DFT results

When substitutional Zn (Zn_C) in C [Fd-3m, #227] (charge -2) is calculated with r2SCAN, the Zn–C distance to the 4 nearest C neighbors is 1.79 angstrom and the force constant k of the Zn–C stretch (4 nearest C atoms) is 22.3 eV/Å². We ran PBEsol on Zn replacing Si (Zn_Si) in 4H-SiC (4H polytype, hexagonal (h) Si site, charge -2) (remark: from a small supercell, whose images affect the defect strongly) and found that its Zn–C distance to the 3 nearest C neighbors is 2.01 angstrom, its force constant k of the Zn–C stretch (3 nearest C atoms) is 6.9 eV/Å², its interatomic distance r(Zn–C) to the 4th closest C atom is 2.03 angstrom and its spring constant along the line from zinc to the 4th closest carbon atom is 6.1 eV/Å².